Formula	System	Theory	Remark	⁶⁷Zn quadrupolar coupling constant C_Q [MHz]	Asymmetry parameter η of the electric field gradient tensor
amorphous InGaZnO4	Zn atom (bonded to 4 O; 3.57 Å from the defect) at an O vacancy (charge +2; the missing O was bonded to 1 In, 1 Ga and 1 Zn; nearest metals Ga at 2.1 Å, Zn at 2.1 Å, In at 2.5 Å, Ga at 3.0 Å and Zn at 3.4 Å)	r²SCAN	such values missed their lab check; a learned potential made the glass	23.6	0.32